First-principles data

At the r2SCAN level, kaliochalcite (KH₃Cu₂S₂O₁₀) shows a largest spin moment on one atom of 0.726 μB.
At the r²SCAN+SOC level, the AlGa₂NAs₂ (010) surface (Cm) (3.7 Å thin film) shows an ionization potential of 5.79 eV.
At the PBEsol level, a neutral vacant silver site (site 1 of 2) in Ag₃Pd (Pmmn) (32-atom supercell, Pd-rich conditions) shows a defect formation energy of 1.25 eV.
At the r²SCAN+D3(BJ) level, RuCs₄O₄ (I4/m) (remark: not the ground state) shows a mean electron mass of 5.24 electron masses.